Calculated properties

* In₀.₂₅Ga₀.₇₅As₀.₁₈₇₅P₀.₈₁₂₅/InₓAl₁₋ₓAs (x = 0.0625) heterostructure, pseudomorphic on In₀.₁₂₅Al₀.₈₇₅As(001): HSE06 with spin–orbit coupling CBM of In₀.₀₆₂₅Al₀.₉₃₇₅As relative to In₀.₂₅Ga₀.₇₅As₀.₁₈₇₅P₀.₈₁₂₅ 0.0408 eV, VBM of In₀.₂₅Ga₀.₇₅As₀.₁₈₇₅P₀.₈₁₂₅ relative to In₀.₀₆₂₅Al₀.₉₃₇₅As 0.249 eV, calculated energy gap of In₀.₂₅Ga₀.₇₅As₀.₁₈₇₅P₀.₈₁₂₅ 1.65 eV, calculated energy gap of In₀.₀₆₂₅Al₀.₉₃₇₅As 1.93 eV
* ScS(100)/AlGaAs₂(001) [zincblende (100)] stack: r²SCAN+rVV10 (remark: this method failed a lab check: work of separation) interfacial work of separation 0.917 J m-2